Calculated properties

crystal; method; remark; result
a single Cu adatom on Cu(100) with Si in a quarter of its top layer; transition-state theory on r2SCAN+rVV10; "not checked against measurements; the added element's arrangement is assumed"; "k_hop per path along the easiest direction (T = 25 °C) 0.025 s⁻¹; k_hop per path along the easiest direction (T = 100 °C) 18 s⁻¹; k_hop per path along the easiest direction (T = 250 °C) 33000 s⁻¹; k_hop per path along the easiest direction (T = 400 °C) 2.2e+06 s⁻¹"
a single Rh adatom on Mo(110), with half a layer of O in threefold hollows (2×1); transition-state theory on r2SCAN+rVV10; "this method missed its lab check on barriers; the adatom is metastable, as it's lower once it enters or rearranges the surface"; "k_hop per path along the easiest direction (T = 25 °C) 0.0025 s⁻¹; k_hop per path along the easiest direction (T = 100 °C) 2.6 s⁻¹; k_hop per path along the easiest direction (T = 250 °C) 7300 s⁻¹; k_hop per path along the easiest direction (T = 400 °C) 590000 s⁻¹"
one ruthenium adatom on a 1×1 commensurate silver overlayer two atomic layers thick on W(110); transition-state theory on PBEsol with r2SCAN+rVV10's prefactor; "not checked against measurements; the adatom is partly embedded, or the surface buckles under it; probably depends on the cell's size; the added element's arrangement is assumed"; "k_hop per path along the easiest direction (T = 25 °C) 13000 s⁻¹; k_hop per path along the easiest direction (T = 100 °C) 630000 s⁻¹; k_hop per path along the easiest direction (T = 250 °C) 5.1e+07 s⁻¹; k_hop per path along the easiest direction (T = 400 °C) 5.8e+08 s⁻¹"
single adsorbed cobalt atom on (0001)-oriented ruthenium strained 3% in biaxial tension; transition-state theory on PBEsol with r2SCAN+rVV10's prefactor; not checked against measurements; "k_hop per path along the easiest direction (T = 25 °C) 1.2e+06 s⁻¹; k_hop per path along the easiest direction (T = 100 °C) 2.3e+07 s⁻¹; k_hop per path along the easiest direction (T = 250 °C) 6.9e+08 s⁻¹; k_hop per path along the easiest direction (T = 400 °C) 4.6e+09 s⁻¹"
single Cu adatom on fcc Co(100); transition-state theory on RPBE; the same calculation in r2SCAN+rVV10 missed its lab check on barriers; "k_hop per path along the easiest direction (T = 25 °C) 740000 s⁻¹; k_hop per path along the easiest direction (T = 100 °C) 1.5e+07 s⁻¹; k_hop per path along the easiest direction (T = 250 °C) 4.9e+08 s⁻¹; k_hop per path along the easiest direction (T = 400 °C) 3.4e+09 s⁻¹"
single Cu adatom on a 1-ML pseudomorphic Pt overlayer on Ir(111); transition-state theory on RPBE with r2SCAN+rVV10's prefactor; "not checked against measurements; the added element's arrangement is assumed"; "k_hop per path along the easiest direction (T = 25 °C) 1e+10 s⁻¹; k_hop per path along the easiest direction (T = 100 °C) 3e+10 s⁻¹; k_hop per path along the easiest direction (T = 250 °C) 1.1e+11 s⁻¹"
Ru/α-Al2O3(0001) (single adatom, clean surface); transition-state theory on HSE06//r2SCAN+rVV10 with r2SCAN+rVV10's prefactor; "the same calculation in r2SCAN+rVV10 missed its lab check on barriers; assumes that the spin changes freely along the path; functionals disagree on its spin"; "k_hop per path along the easiest direction (T = 25 °C) 6.7e+07 s⁻¹; k_hop per path along the easiest direction (T = 100 °C) 5.5e+08 s⁻¹; k_hop per path along the easiest direction (T = 250 °C) 6.1e+09 s⁻¹; k_hop per path along the easiest direction (T = 400 °C) 2.3e+10 s⁻¹"
a single Pt adatom on Pt(100); transition-state theory on r2SCAN+rVV10; this method missed its lab check on barriers; "k_hop per path along the easiest direction (T = 25 °C) 3.5e-07 s⁻¹; k_hop per path along the easiest direction (T = 100 °C) 0.0021 s⁻¹; k_hop per path along the easiest direction (T = 250 °C) 42 s⁻¹; k_hop per path along the easiest direction (T = 400 °C) 10000 s⁻¹"
isolated Cl atom adsorbed on a bare, distorted cubic TaN(100) slab; transition-state theory on RPBE with rev-vdW-DF2's prefactor; "the same calculation in r2SCAN+rVV10 missed its lab check on barriers; the program warned about an electronic state; a soft, vacancy-free slab, unlike the real crystal"; "k_hop per path along the easiest direction (T = 25 °C) 240000 s⁻¹; k_hop per path along the easiest direction (T = 100 °C) 6.1e+06 s⁻¹; k_hop per path along the easiest direction (T = 250 °C) 2.4e+08 s⁻¹; k_hop per path along the easiest direction (T = 400 °C) 1.9e+09 s⁻¹"
a single Ir adatom on Rh(100); transition-state theory on RPBE with r2SCAN+rVV10's prefactor; "the same calculation in r2SCAN+rVV10 missed its lab check on barriers; functionals disagree on its spin"; "k_hop per path along the easiest direction (T = 25 °C) 1.4e-06 s⁻¹; k_hop per path along the easiest direction (T = 100 °C) 0.0064 s⁻¹; k_hop per path along the easiest direction (T = 250 °C) 94 s⁻¹; k_hop per path along the easiest direction (T = 400 °C) 19000 s⁻¹"
Al/TiN(111) (Ti-terminated, clean), single adatom; transition-state theory on RPBE with rev-vdW-DF2's prefactor; "the same calculation in r2SCAN+rVV10 missed its lab check on barriers; the program warned about an electronic state; the slab's magnetism may be an artefact; only a scale, as the barrier is under 3 kT"; k_hop per path along the easiest direction (T = 400 °C) 2.3e+11 s⁻¹
a single Ni adatom on Ti(0001); transition-state theory on r2SCAN+rVV10 with PBEsol's prefactor; this method missed its lab check on barriers; "k_hop per path along the easiest direction (T = 25 °C) 3.2e+10 s⁻¹; k_hop per path along the easiest direction (T = 100 °C) 7.9e+10 s⁻¹"
a single Ta adatom on bare Si(100), with buckled dimers (p(2×2)); transition-state theory on r2SCAN+rVV10; this method missed its lab check on barriers; "k_hop per path along the easiest direction (T = 25 °C) 4.2e-24 s⁻¹; k_hop per path along the easiest direction (T = 100 °C) 7.4e-17 s⁻¹; k_hop per path along the easiest direction (T = 250 °C) 1.4e-08 s⁻¹; k_hop per path along the easiest direction (T = 400 °C) 0.00053 s⁻¹"
individual Mo atom on the (0001) surface of Mg; transition-state theory on r2SCAN+rVV10; "this method missed its lab check on barriers; only a scale, as the barrier is under 3 kT"; "k_hop per path along the easiest direction (T = 25 °C) 5.1e+11 s⁻¹; k_hop per path along the easiest direction (T = 100 °C) 6e+11 s⁻¹; k_hop per path along the easiest direction (T = 250 °C) 7.1e+11 s⁻¹; k_hop per path along the easiest direction (T = 400 °C) 7.8e+11 s⁻¹"